First-principles data

## acac_ad + NH3_ad → Hacac_ad + NH2_ad on the (100) surface of Ir, Hacac: acetylacetone (enol), acac: acetylacetonate
harmonic transition-state theory on rev-vdW-DF2 results
remark: this method missed its lab check on barriers
log10 of the forward rate constant in s⁻¹ at 200 °C, per site at unit coverages: 1.8
log10 of the forward rate constant in s⁻¹ at 300 °C, per site at unit coverages: 3.6
log10 of the forward rate constant in s⁻¹ at 400 °C, per site at unit coverages: 4.8
log₁₀(k_−1/s⁻¹), reverse step, per site with θ = 1 for each reacting adsorbate, T = 300 °C: 3.2

## reaction Cu(Me-amd)* → Cu(CH3NC(CH3)NCH2)* + H* on Al-terminated θ-CuAl2(001) precovered with 6.8 CH3 per nm², 1.46 nm² cell, Me-amd: N,N'-dimethylacetamidinate
harmonic transition-state theory on rev-vdW-DF2 results
remark: this method missed its lab check on clean surfaces' barriers; the surface itself rearranges; the layer rearranges into a higher form than its reference, and a lower one may exist; may be too fast, as any rise to the separated fragments isn't counted
log10 of the rate constant of the forward reaction in s⁻¹ at 200 °C: -1.9
log10 of the rate constant of the forward reaction in s⁻¹ at 300 °C: 0.7
log10 of the rate constant of the forward reaction in s⁻¹ at 400 °C: 2.6
log₁₀ of the reaction probability per gas-surface collision at 300 °C, without blocking by the layer: 0.0

## the reaction N2H4* → NH2NH* + H* on Ru(0001) precovered with 2.0 CH2CHCHCH2 per nm², 1.02 nm² cell
harmonic transition-state theory on optB88-vdW//rev-vdW-DF2 results
remark: the same calculation in rev-vdW-DF2 missed its lab check on clean surfaces' barriers
log10 of the rate constant of the forward reaction in s⁻¹ at 200 °C: 7.2
log10 of the rate constant of the forward reaction in s⁻¹ at 300 °C: 8.3
log10 of the rate constant of the forward reaction in s⁻¹ at 400 °C: 9.1
log₁₀(k_−1/s⁻¹), reverse step, per site with θ = 1 for each reacting adsorbate, T = 300 °C: 1.4

## Al–hfac bond scission in Al(hfac)* on rhodium(100), leaving Al* and hfac*, hfac: hexafluoroacetylacetonate
harmonic transition-state theory on rev-vdW-DF2 results
remark: this method missed its lab check on barriers; a lower path, on which other bonds change too, may exist
log10 of the rate constant of the forward reaction in s⁻¹ at 200 °C: -0.3
log10 of the rate constant of the forward reaction in s⁻¹ at 300 °C: 2.1
log10 of the rate constant of the forward reaction in s⁻¹ at 400 °C: 3.7
log₁₀(k_−1/s⁻¹), reverse step, per site with θ = 1 for each reacting adsorbate, T = 300 °C: 5.2

## reaction step from MoF6* and Si(CH3)3* to MoF5* and SiF(CH3)3* on the Mo(110) facet
harmonic transition-state theory on r²SCAN+rVV10//rev-vdW-DF2 results
remark: the same calculation in rev-vdW-DF2 missed its lab check on barriers; an adsorbed state has a lower form, perhaps behind a barrier; a lower minimum lies just before the saddle; only an estimate, as no saddle converged; further bonds break past the saddle
log10 of the forward rate constant in s⁻¹ at 200 °C, per site at unit coverages: 10.2
log10 of the forward rate constant in s⁻¹ at 300 °C, per site at unit coverages: 10.5
log10 of the forward rate constant in s⁻¹ at 400 °C, per site at unit coverages: 10.7

## dissociation of adsorbed AlHCl2 into AlCl2* and H* on Al-terminated ZrAl3(110) (D0₂₃ structure)
harmonic transition-state theory on optB88-vdW//rev-vdW-DF2 results
remark: the same calculation in rev-vdW-DF2 missed its lab check on barriers
log10 of the rate constant of the forward reaction in s⁻¹ at 200 °C: 10.6
log10 of the rate constant of the forward reaction in s⁻¹ at 300 °C: 11.2
log10 of the rate constant of the forward reaction in s⁻¹ at 400 °C: 11.6
log₁₀(k_−1/s⁻¹), reverse step, per site with θ = 1 for each reacting adsorbate, T = 300 °C: 12.0
reactive sticking coefficient at 300 °C (log10): 0.0

## reaction Ni(tmeda)Cl2* → NiCl2* + tmeda* on Al/Ni-terminated NiAl(110) precovered with 5.5 C2H5 per nm², 1.64 nm² cell, tmeda: tetramethylethylenediamine
harmonic transition-state theory on r²SCAN+rVV10//rev-vdW-DF2 results
remark: the same calculation in rev-vdW-DF2 missed its lab check on clean surfaces' barriers; the layer has a lower arrangement that the search missed; the search may have missed a lower arrangement of the layer; DFT didn't follow the whole path; may be too fast, as any rise to the separated fragments isn't counted; may be bound too weakly, as this method favours another spin
log10 of the rate constant of the forward reaction in s⁻¹ at 200 °C: 5.8
log10 of the rate constant of the forward reaction in s⁻¹ at 300 °C: 7.2
log10 of the rate constant of the forward reaction in s⁻¹ at 400 °C: 8.1

## MoOCl3(a) → MoCl3(a) + O(a) on the Si-terminated (110) face of Mo5Si3
harmonic transition-state theory on rev-vdW-DF2 results
remark: this method missed its lab check on barriers; a bond is so stretched that an adsorbate may be little more than its pieces; the barrier may be far too high, as the path may not begin at the reactant's lowest pose
log10 of the rate constant of the forward reaction in s⁻¹ at 200 °C: 5.5
log10 of the rate constant of the forward reaction in s⁻¹ at 300 °C: 6.8
log10 of the rate constant of the forward reaction in s⁻¹ at 400 °C: 7.7

## the reaction MoCp2* → Mo(cyclo[CCHCHCHCH])(Cp)* + H* on Si-terminated hexagonal MoSi2(10-11)
harmonic transition-state theory on RPBE//rev-vdW-DF2 results
remark: the surface itself rearranges; a lower path, on which other bonds change too, may exist; a much lower path may exist
log10 of the rate constant of the forward reaction in s⁻¹ at 200 °C: 2.1
log10 of the rate constant of the forward reaction in s⁻¹ at 300 °C: 4.3
log10 of the rate constant of the forward reaction in s⁻¹ at 400 °C: 5.8

## elementary step CCHCHCC* → CCHCHC* + C* on RuAl(110) with mixed Al/Ru termination
harmonic transition-state theory on rev-vdW-DF2 results
remark: this method missed its lab check on barriers
log10 of the rate constant of the forward reaction in s⁻¹ at 200 °C: 0.4
log10 of the rate constant of the forward reaction in s⁻¹ at 300 °C: 2.6
log10 of the rate constant of the forward reaction in s⁻¹ at 400 °C: 4.1
log₁₀(k_−1/s⁻¹), reverse step, per site with θ = 1 for each reacting adsorbate, T = 300 °C: 0.5

## the reaction Ni(CH2CHCH2)2* → Ni(CH2CHCH2)* + CH2CHCH2* on Ni/Si-terminated NiSi(111) precovered with 5.2 CH3 per nm², 1.16 nm² cell
harmonic transition-state theory on RPBE//rev-vdW-DF2 results
remark: the saddle has no imaginary mode on a rigid slab; the surface itself rearranges; the layer rearranges into a higher form than its reference, and a lower one may exist; getting through the layer probably has a higher barrier; the saddle is mainly another motion than the bond's breaking; may be too fast, as any rise to the separated fragments isn't counted; the reactant is unbound in this method, so this means little
log10 of the rate constant of the forward reaction in s⁻¹ at 200 °C: -12.9
log10 of the rate constant of the forward reaction in s⁻¹ at 300 °C: -9.1
log10 of the rate constant of the forward reaction in s⁻¹ at 400 °C: -6.4

## the reaction CHN(CH)CHCHN* → CHN(C)CHCHN* + H* on Co/Si-terminated CoSi2(110)
harmonic transition-state theory on RPBE//rev-vdW-DF2 results
log10 of the rate constant of the forward reaction in s⁻¹ at 200 °C: 3.8
log10 of the rate constant of the forward reaction in s⁻¹ at 300 °C: 5.4
log10 of the rate constant of the forward reaction in s⁻¹ at 400 °C: 6.6

## reaction Pt(MeCp)* → Pt(cyclo[C(CH2)CHCHCHCH])* + H* on Pt(111)
harmonic transition-state theory on r²SCAN+rVV10//rev-vdW-DF2 results
remark: the same calculation in rev-vdW-DF2 missed its lab check on barriers; the barrier may be too low, as DFT didn't follow the whole path
log10 of the rate constant of the forward reaction in s⁻¹ at 200 °C: 5.0
log10 of the rate constant of the forward reaction in s⁻¹ at 300 °C: 6.3
log10 of the rate constant of the forward reaction in s⁻¹ at 400 °C: 7.2

## reaction HfCpNCl* → HfCpN* + Cl* on Hf/N-terminated HfN(100)
harmonic transition-state theory on RPBE//rev-vdW-DF2 results
log10 of the rate constant of the forward reaction in s⁻¹ at 200 °C: 4.6
log10 of the rate constant of the forward reaction in s⁻¹ at 300 °C: 6.0
log10 of the rate constant of the forward reaction in s⁻¹ at 400 °C: 7.0
log₁₀(k_−1/s⁻¹), reverse step, per site with θ = 1 for each reacting adsorbate, T = 300 °C: 6.7

## reaction SiN(CH3)2* + H* → HN(CH3)2* + Si* on Si-terminated ZrSi2(021) (axes c < a < b)
harmonic transition-state theory on rev-vdW-DF2 results
remark: this method missed its lab check on barriers; the saddle is only one stage's, and another may be higher; DFT didn't follow the whole path
log10 of the forward rate constant in s⁻¹ at 200 °C, per site at unit coverages: -6.1
log10 of the forward rate constant in s⁻¹ at 300 °C, per site at unit coverages: -2.9
log10 of the forward rate constant in s⁻¹ at 400 °C, per site at unit coverages: -0.7
log₁₀(k_−1/s⁻¹), reverse step, per site with θ = 1 for each reacting adsorbate, T = 300 °C: 3.7